Simulation summary

r2SCAN ΔSCF on r2SCAN+rVV10 geometries run on fluorinated monoclinic HfO₂(-111) surface (18.3 F/nm²), surface F atom (bonded to Hf, and to Al of the adsorbate; 0.1 Å above the adsorbate-free surface's top heavy atom) beside intact adsorbed AlEt3, 0.76 nm⁻² coverage (remark: its lab check passed, but had no case like this; the surface is metastable, as it has a lower form; partly dissociated, with a bond stretched by over 18%; a bond of the surface opens) finished: F 1s binding energy (referenced to the vacuum level of the adsorbate-free surface, calibrated to one measured line) = 693.11 eV
PBEsol ΔSCF on r2SCAN+rVV10 geometries run on bare Si₀.₅Ge₀.₅(100) slab with surface dimers buckled in a p(2 × 2) pattern, F atom (bonded to Si of the surface; one of 2 alike) of reacted F2 (split into 2 × F (on Si)), 0.82 nm⁻² coverage (remark: one random arrangement of the alloy; other products may be lower) finished: F 1s binding energy (referenced to the vacuum level of the adsorbate-free surface, calibrated to one measured line) = 690.03 eV
PBEsol ΔSCF on HSE06 geometries run on o-phase Hf₀.₅Zr₀.₅O₂(100) on an amorphous SiO₂ layer, added F atom (bonded to 1 Zr at 2.08 Å and 1 Hf at 2.09 Å with an angle of 113°; 0.3 Å into the orthorhombic Hf0.5Zr0.5O2 from the interface) at an O vacancy with added 2 F (charge +2; 0.3 Å into the orthorhombic Hf0.5Zr0.5O2 from the interface) in a stack (remark: atoms' shifts narrowly missed their lab check; one small model of the interface; the alloy is an ordered stand-in; the defect has rebonded away from its first site) finished: core-level F 1s binding energy (from the valence band maximum of orthorhombic Hf0.5Zr0.5O2, calibrated to one measured line) = 683.87 eV
PBEsol ΔSCF on r2SCAN+rVV10 geometries run on GaN(10-10) (clean surface), F atom (in F3S; bonded to S; F-S 1.56 Å; one of 2 alike) of reacted SF6 (split into F3S (on N), F (on N) and 2 × F (on Ga)), 1.01 nm⁻² coverage (remark: its lab check passed, but had no case like this; other products may be lower; less sure, as electrons probably drifted into a level that the hole pulls down) finished: F 1s binding energy (referenced to the vacuum level of the adsorbate-free surface, calibrated to one measured line) = 692.09 eV
r2SCAN ΔSCF on r2SCAN+rVV10 geometries run on bare (110) surface of rutile TiO₂, F atom (in C5HF6O2; bonded to C; one of 6 alike) of reacted hexafluoroacetylacetone (enol) (split into C5HF6O2 (on Ti) and H (on O)), 0.87 nm⁻² coverage (remark: its lab check passed, but had no case like this; other products may be lower) finished: F 1s binding energy (referenced to the vacuum level of the adsorbate-free surface, calibrated to one measured line) = 693.64 eV
PBEsol ΔSCF on r2SCAN+rVV10 geometries run on uncovered (111) face of aluminum, F atom (bonded to C; one of 2 alike) of intact adsorbed CF2, 0.91 nm⁻² coverage (remark: its lab check passed, but had no case like this; at best metastable, as a reacted form is lower) finished: BE(F 1s) relative to the Fermi edge with single-line experimental calibration = 685.75 eV
r2SCAN ΔSCF on r2SCAN+rVV10 geometries run on AlN(10-10) (clean surface), F atom (bonded to C; F-C 1.34 Å; one of 6 alike) of intact adsorbed octafluorocyclobutane, 1.08 nm⁻² coverage (remark: its lab check passed, but had no case like this; less sure, as electrons probably drifted into a level that the hole pulls down) finished: F 1s binding energy (referenced to the vacuum level of the adsorbate-free surface, calibrated to one measured line) = 694.26 eV
PBEsol ΔSCF on HSE06 geometries run on nitrided SiO2 on the polar faces of 4H-SiC, added F atom (bonded to 1 C at 1.43 Å; 0.5 Å into the amorphous SiO2 from the interface at the C face (000-1) of 4H-SiC) at a C dangling bond (backed by three Si) with added F (charge 0; 0.2 Å into the 4H-SiC from the interface at the C face (000-1) of 4H-SiC) in a stack (remark: atoms' shifts narrowly missed their lab check; one small model of the interface) finished: F 1s CEBE (zero at E_V of 4H-SiC, scale calibrated to one measured line) = 685.00 eV
r2SCAN ΔSCF on r2SCAN+rVV10 geometries run on bare NiSi(010), in the setting Pnma, whose b is the shortest axis, F atom (in F2S; bonded to S; F-S 1.63 Å) of reacted SF4 (split into F2S (on Ni) and 2 × F (on Si)), coverage 0.89 per nm² (remark: its lab check passed, but had no case like this; the thin slab distorts; the surface is metastable, as it has a lower form; other products may be lower) finished: BE(F 1s) relative to the Fermi edge with single-line experimental calibration = 684.86 eV
HSE06 ΔSCF on r2SCAN+rVV10 geometries run on ZrO₂(-111) (monoclinic, clean surface), F atom (bonded to Zr of the surface) of reacted SF4 (split into F3S (on O and Zr) and F (on Zr)), 0.75 nm⁻² coverage (remark: its lab check passed, but had no case like this; other products may be lower) finished: F 1s binding energy (referenced to the vacuum level of the adsorbate-free surface, calibrated to one measured line) = 689.04 eV
HSE06 ΔSCF on r2SCAN+rVV10 geometries run on bare wurtzite ZnO(10-10), F atom (in F4W; bonded to W, and to Zn of the surface) of the adsorbed product of the step WF5* → WF4* + F* (earlier: WF6 dissociates at its bond to F), coverage 0.75 per nm² (remark: its lab check passed, but had no case like this; the product may have lower forms; less sure, as electrons probably drifted into a level that the hole pulls down) finished: F 1s binding energy (referenced to the vacuum level of the adsorbate-free surface, calibrated to one measured line) = 690.27 eV
r2SCAN ΔSCF on r2SCAN+rVV10 geometries run on uncovered (0001) face of cobalt, F atom (bonded to 3 Co of the surface) of the adsorbed product of the step WF6 → WF5* + F*, 1.19 nm⁻² coverage (remark: its lab check passed, but had no case like this; the product may have lower forms) finished: BE(F 1s) relative to the Fermi edge with single-line experimental calibration = 683.78 eV
PBEsol ΔSCF on HSE06 geometries run on all-amorphous HfO₂-on-InGa₃Zn₂O₈ stack, added F atom (bonded to 1 Zn at 2.12 Å and 1 Hf at 2.12 Å with an angle of 124°; at the interface) at an O vacancy with added 2 F (charge 0; 0.3 Å into the amorphous HfO2 from the interface) in a stack (remark: atoms' shifts narrowly missed their lab check; one small model of the interface) finished: F 1s peak position (binding energy, amorphous InGa₃Zn₂O₈ VBM at zero, calibrated to one experimental peak) = 683.17 eV
HSE06 ΔSCF on r2SCAN+rVV10 geometries run on amorphous SiO₂ with surface densities of 2.1 OSi(CH3)3 and 2.1 OH per nm², F atom (bonded to Mo; one of 6 alike) of intact adsorbed MoF6, 0.69 nm⁻² coverage (remark: its lab check passed, but had no case like this; one small patch, and a learned potential made the glass; the surface is metastable, as it has a lower form; at best metastable, as a reacted form is lower; less sure, as electrons probably drifted into a level that the hole pulls down) finished: F 1s binding energy (referenced to the vacuum level of the adsorbate-free surface, calibrated to one measured line) = 690.96 eV
PBEsol ΔSCF on r2SCAN+rVV10 geometries run on InP(110) (clean surface), F atom (bonded to Mo; one of 6 alike) of intact adsorbed MoF6, 0.68 nm⁻² coverage (remark: its lab check passed, but had no case like this; less sure, as electrons probably drifted into a level that the hole pulls down) finished: F 1s binding energy (referenced to the vacuum level of the adsorbate-free surface, calibrated to one measured line) = 689.40 eV
HSE06 ΔSCF on r2SCAN+rVV10 geometries run on clean hexagonal La₂O₃(0001), F atom (bonded to 4 La of the surface) of reacted MoF6 (split into F5MoO (with O from the slab, on La) and F (on La)), 0.83 nm⁻² coverage (remark: its lab check passed, but had no case like this; other products may be lower; a little less sure, as it converged slowly) finished: F 1s binding energy (referenced to the vacuum level of the adsorbate-free surface, calibrated to one measured line) = 689.19 eV
PBEsol ΔSCF on r2SCAN+rVV10 geometries run on (111) face of silicon whose topmost atoms each carry a single fluorine atom, surface F atom (bonded to Zr of the adsorbate; 0.1 Å above the adsorbate-free surface's top heavy atom) beside reacted ZrCl4 (split into Cl3FZr (with F from the slab, on F) and Cl (on Si)), 0.87 nm⁻² coverage (remark: its lab check passed, but had no case like this; an idealized termination; other products may be lower) finished: F 1s binding energy (referenced to the vacuum level of the adsorbate-free surface, calibrated to one measured line) = 691.01 eV
r2SCAN ΔSCF on r2SCAN+rVV10 geometries run on clean In₂O₃(111) (bixbyite, space group Ia-3), F atom (in F3Si; bonded to Si; one of 3 alike) of reacted SiF4 (split into F3Si (on O) and F (on In)), 0.56 nm⁻² coverage (remark: its lab check passed, but had no case like this; other products may be lower) finished: F 1s binding energy (referenced to the vacuum level of the adsorbate-free surface, calibrated to one measured line) = 692.22 eV
PBEsol ΔSCF on r2SCAN+rVV10 geometries run on (111)-oriented TiN with one NH on every N site of the next growth layer, F atom (in F2HN, which has no bond to the surface; bonded to N; one of 2 alike) of reacted NF3 (split into F2HN (with H from the slab, with no bond to the surface) and F (on Ti)), 1.08 nm⁻² coverage (remark: its lab check passed, but had no case like this; an idealized termination; other products may be lower; a charge-transfer final state, so the main line may lie higher) finished: BE(F 1s) relative to the Fermi edge with single-line experimental calibration = 686.43 eV
PBEsol ΔSCF on r2SCAN+rVV10 geometries run on bare (010) face of beta-Ga₂O₃, F atom (in F4Mo; bonded to Mo; F-Mo 1.83 Å) of reacted MoF6 (split into F4Mo (on Ga and O) and 2 × F (on Ga)), 0.73 nm⁻² coverage (remark: its lab check passed, but had no case like this; the surface is metastable, as it has a lower form; other products may be lower; less sure, as electrons probably drifted into a level that the hole pulls down) finished: F 1s binding energy (referenced to the vacuum level of the adsorbate-free surface, calibrated to one measured line) = 690.89 eV
HSE06 ΔSCF on r2SCAN+rVV10 geometries run on hydroxylated bixbyite Y2O3(111), with 3.1 bridging OH per nm², F atom (in C2F3O2; bonded to C, and to Y of the surface) of the adsorbed product of the step OH* + CF3COOH → O2CCF3* + H2O, coverage 0.52 per nm² (remark: its lab check passed, but had no case like this; the product may have lower forms) finished: F 1s binding energy (referenced to the vacuum level of the adsorbate-free surface, calibrated to one measured line) = 693.05 eV
HSE06 ΔSCF on r2SCAN+rVV10 geometries run on amorphous Al₂O₃ bearing 7.2 fluorine atoms per square nanometer, surface F atom (bonded to Al, and to Al of the adsorbate; 0.3 Å above the adsorbate-free surface's top heavy atom) beside intact adsorbed AlMe2(OiPr), 0.90 nm⁻² coverage (remark: its lab check passed, but had no case like this; one small patch, and a learned potential made the glass; the surface is metastable, as it has a lower form; a bond of the surface opens) finished: F 1s binding energy (referenced to the vacuum level of the adsorbate-free surface, calibrated to one measured line) = 693.27 eV
HSE06 ΔSCF run on amorphous Al₂O₃ on the (001) surface of bixbyite In₂O₃, added F atom (bonded to 1 Al at 1.73 Å; 1.4 Å into the amorphous Al2O3 from the interface) at an O vacancy with added F (charge +1; 1.4 Å into the amorphous Al2O3 from the interface) in a stack (remark: atoms' shifts narrowly missed their lab check; one small model of the interface) finished: core-level F 1s binding energy (from the valence band maximum of bixbyite In2O3, calibrated to one measured line) = 682.69 eV
RPBE ΔSCF on r2SCAN+rVV10 geometries run on bare Cu(111), F atom (bonded to Nb; F-Nb 1.89 Å; one of 4 alike) of intact adsorbed NbF5, coverage 1.14 per nm² (remark: its lab check passed, but had no case like this) finished: BE(F 1s) relative to the Fermi edge with single-line experimental calibration = 684.55 eV